{"compound": "Ba+W co-substituted ZrO2 with the tetragonal P42/nmc structure (cation-site fractions: 6.25% Ba, 6.25% W)", "system": "stress-free, one quasi-random Zr28Ba2W2O64 cell", "method": "DFT (r2SCAN)", "remark": "the same calculation in r2SCAN+rVV10 missed its lab check; the tetragonal cell is distorted, and is tetragonal only on average", "one third of the trace of the static dielectric tensor at fixed strain": 41.0, "smallest principal component of the clamped static dielectric tensor": 23.9, "intermediate principal static dielectric constant at constant strain": 45.4, "maximum principal value of the clamped static dielectric tensor (constant strain)": 53.8}
{"compound": "rutile-phase TiO2 containing 2 Y in place of Ti and 1 vacant O site per 16 formula units", "system": "lowest arrangement found, stress-free, space group P1, the ideal rutile cell's axes a ≤ b, single domain at 0 K and fixed strain", "method": "DFT (PBEsol)", "remark": "the same calculation in r2SCAN+rVV10 missed its lab check; the rutile cell is partly reconstructed; the rutile cell can't hold a distortion that may lower it; the cell is polar, so this may be a frozen ferroelectric's response; undoped rutile TiO2 comes out much too soft", "average static dielectric constant": 86.0, "ε_a(0)": 68.0, "b-axis static dielectric constant": 62.0, "static dielectric tensor component ε_cc": 128}
{"compound": "anatase TiO2 with 2 Ti replaced by Zr in a supercell of 8 formula units", "system": "one quasi-random cell, stress-free, space group P-1, the ideal anatase cell's axes a ≤ b, single domain at 0 K and fixed strain", "method": "DFT (PBEsol)", "remark": "the same calculation in r2SCAN+rVV10 missed its lab check", "average static dielectric constant": 55.5, "ε_a(0)": 85.4, "b-axis static dielectric constant": 54.1, "static dielectric tensor component ε_cc": 27.1}
{"compound": "tetragonal P42/nmc HfO2 with Mg substituting 6.25% of the cation sites and charge-compensating vacancies on 3.12% of the O sites", "system": "clamped to the polar phase's (111) plane at 0% biaxial strain, in its own lowest orientation, one quasi-random Hf30Mg2O62 cell", "method": "DFT (r2SCAN)", "remark": "the same calculation in r2SCAN+rVV10 missed its lab check; the tetragonal cell is distorted, and is tetragonal only on average", "one third of the trace of the static dielectric tensor at fixed strain": 49.3, "strain-clamped static relative permittivity normal to the film, c axis at about 55° to the normal": 50.2, "smallest principal component of the clamped static dielectric tensor": 19.1, "intermediate principal static dielectric constant at constant strain": 34.5, "maximum principal value of the clamped static dielectric tensor (constant strain)": 94.2}